According to GAM, Ni2Ga2Al (P-3m1) has an electronic density of states near the Fermi level (within about 0.2 eV) of 0.284 states/eV per atom.
According to r2SCAN, Zr5Si (Cmmm) has an electronic density of states near the Fermi level (within about 0.2 eV) of 1.256 states/eV per atom, an intraband plasma frequency ω_p (isotropic average) of 3.036 eV and a (ρλ)_avg over directions of 13.85 10⁻¹⁶ Ω m².